According to MACE-MPA-0 (machine-learned potential), ordered Ba$_{0.5}$Sr$_{0.5}$ZrO$_3$ (P$\bar{6}$m2, hexagonal) (remark: doubtful: the cell and its end members may not have kept one structure) has an alloy formation enthalpy from the P63/mmc parent compounds BaZrO$_3$ and SrZrO$_3$ of 4.639 meV per atom.
At the PBEsol level, the barium strontium zirconium oxide Ba$_2$SrZr$_3$O$_9$ (P6$_3$/mmc, hexagonal) (remark: doubtful: the cell and its end members may not have kept one structure) shows an alloy formation enthalpy from the P63/mmc parent compounds BaZrO$_3$ and SrZrO$_3$ of 8.166 meV per atom.